Formula & Space group & Method & Result & experiment \\
\hline
SrF2 & P4/nmm, no. 129 & r2SCAN & ρ_calc 4.63 g/cc; energy relative to competing phases 81 meV/atom; cohesion energy 5.33 eV per atom & SrF2 (Fm-3m): density 4.24 g/cm³ (293 K), cohesive energy 1534 kJ/mol (atomization energy of the solid, per formula unit) \\
TlCuTiF7 & P21, no. 4 & r²SCAN+U & ρ_calc 5.31 g/cc; energy relative to competing phases 29 meV/atom & - \\
LaRhZn & Pnma, no. 62 & PBE & ρ_calc 8.13 g/cc; energy relative to competing phases -109 meV/atom; cohesion energy 4.35 eV per atom; N(EF) 0.51 per eV per atom & - \\
CoVO3 & Cc, no. 9 & r²SCAN+U & ρ_calc 5.28 g/cc; energy relative to competing phases 56 meV/atom & - \\
BaTiO3 & P63mc, no. 186 & r2SCAN & ρ_calc 5.82 g/cc; energy relative to competing phases 7 meV/atom; cohesion energy 6.45 eV per atom & BaTiO3 (perovskite, P4mm): density 6.02 g/cm³ \\
Ge2O3Cl2 & Ccc2, no. 37 & r²SCAN+D4 & ρ_calc 2.82 g/cc; energy relative to competing phases 95 meV/atom & - \\
CsGaSi3As4 & Cm & r2SCAN & ρ_calc 3.81 g/cc; cohesion energy 3.54 eV per atom & - \\
CsGa27Ge25Te26 & R3 & r²SCAN+rVV10 & ρ_calc 4.82 g/cc; energy relative to competing phases 22 meV/atom; cohesion energy 3.44 eV per atom & - \\